{"formula": "W2Nb", "sg": "P-3m1", "case": "(10-10) slab, 15.6 Å thick layer", "xc": "PET-OMat-S (machine-learned potential)", "specific surface energy [J/m²]": 3.3}